Q: What does HISS give for near-interface N_O in an a-Al<sub>2</sub>O<sub>3</sub>/a-InGa<sub>3</sub>Zn<sub>2</sub>O<sub>8</sub> stack (1.2 Å into the amorphous Al2O3 from interface 1, at a site bonded to 2 Al + 1 Ga, Fermi level at the VBM of amorphous InGa3Zn2O8, against N2 molecules and O2 molecules) (remark: one site in one model; not converged with the cell's size; not checked against measurements)?
A: The E<sub>f</sub> (q = +2) is 0.75 eV and the E<sub>f</sub> (q = +1) is 2.80 eV.